At the HSE level, O in an interstitial position (O_i) in tungstenite (tungsten disulphide) (space group P63/mmc) shows a closest oxygen–sulfur distance, charge state 0 of 1.47 Å.
At the r2SCAN+rVV10 level, O in an interstitial position (O_i) in 1T-hafnium disulphide shows a closest oxygen–sulfur distance, charge state 0 of 1.84 Å and a closest oxygen–hafnium distance, charge state -2 of 1.96 Å.